First-principles data

Q: What does r2SCAN give for BIrPt (space group Fdd2)?
A: The volume is 12 Å³/atom.

Q: What does r2SCAN+rVV10 give for Cl4Hg2InTl (space group P1)?
A: The distance to the next valence band is 2.15 eV.

Q: What does r2SCAN give for La5Sn3Cl (space group P63/mcm)?
A: The colour CIELAB (L*) is 73, the colour CIELAB (a*) is -5, the colour CIELAB (b*) is 4 and the colour CIELAB (C*) is 6.

Task: estimate the r2SCAN result for LaRhSc (space group P4/nmm).
Answer: mean Bader basin volume (La) 25.8 Å³, mean Bader basin volume (Sc) 12.4 Å³ and mean Bader basin volume (Rh) 33.5 Å³